At the r2SCAN level, Au2 Ca1 Ga1 Zn1 [I-4m2, #119] shows a width of the hyperbolic frequency range of 0.00 eV and an absorptive part ε2 of the interband dielectric function averaged from 800 to 2500 nm of 34.
According to r2SCAN, Al2 Sc1 Y4 [R-3m, #166] has a width of the hyperbolic frequency range of 0.00 eV and an absorptive part ε2 of the interband dielectric function averaged from 800 to 2500 nm of 29.
At the r2SCAN level, Cu3 Ni1 Y4 [Pmm2, #25] shows a width of the hyperbolic frequency range of 0.00 eV and an absorptive part ε2 of the interband dielectric function averaged from 800 to 2500 nm of 41.
At the r2SCAN level, Sr2IrO4 [I41/acd] shows a width of the hyperbolic frequency range of 0.85 eV and an absorptive part ε2 of the interband dielectric function averaged from 800 to 2500 nm of 0.38.
According to r2SCAN, YZn3 [Cmcm] has a width of the hyperbolic frequency range of 0.00 eV and an absorptive part ε2 of the interband dielectric function averaged from 800 to 2500 nm of 46.
According to r2SCAN, Cu3 Se3 Sr1 [R-3, #148] has a width of the hyperbolic frequency range of 0.34 eV and an absorptive part ε2 of the interband dielectric function averaged from 800 to 2500 nm of 5.9.
At the r2SCAN level, MgNi2Zn [P4/mmm] shows a width of the hyperbolic frequency range of 0.00 eV and an absorptive part ε2 of the interband dielectric function averaged from 800 to 2500 nm of 37.
According to r2SCAN, Ni5 Sn2 Sr1 [Immm, #71] has a width of the hyperbolic frequency range of 0.00 eV and an absorptive part ε2 of the interband dielectric function averaged from 800 to 2500 nm of 39.
At the r2SCAN level, ordered Mg2.5Zn0.5In [P6_3/mmc, #194] shows a width of the hyperbolic frequency range of 0.00 eV and an absorptive part ε2 of the interband dielectric function averaged from 800 to 2500 nm of 39.
At the r2SCAN level, Ag1 Al1 Ga6 [P-1, #2] shows a width of the hyperbolic frequency range of 0.00 eV and an absorptive part ε2 of the interband dielectric function averaged from 800 to 2500 nm of 83.
At the r2SCAN level, ordered MnSb0.5As0.5 [P-6m2, #187] shows a width of the hyperbolic frequency range of 0.00 eV and an absorptive part ε2 of the interband dielectric function averaged from 800 to 2500 nm of 41.
According to r2SCAN, Al4 Au1 Cu3 Y2 [P-4m2, #115] has a width of the hyperbolic frequency range of 0.00 eV and an absorptive part ε2 of the interband dielectric function averaged from 800 to 2500 nm of 31.
According to r2SCAN, LaPt3Zn2 [P6/mmm] has a width of the hyperbolic frequency range of 0.00 eV and an absorptive part ε2 of the interband dielectric function averaged from 800 to 2500 nm of 38.
At the r2SCAN+rVV10 level, Co1 Pd2 Te6 [P-31m, #162] shows a width of the hyperbolic frequency range of 0.00 eV and an absorptive part ε2 of the interband dielectric function averaged from 800 to 2500 nm of 44.
According to r2SCAN, Mo2 Ta3 W1 [P4/mmm, #123] has a width of the hyperbolic frequency range of 0.00 eV and an absorptive part ε2 of the interband dielectric function averaged from 800 to 2500 nm of 28.
According to r2SCAN, Ca2 Pt4 Zn3 [Cmce, #64] has a width of the hyperbolic frequency range of 0.00 eV and an absorptive part ε2 of the interband dielectric function averaged from 800 to 2500 nm of 45.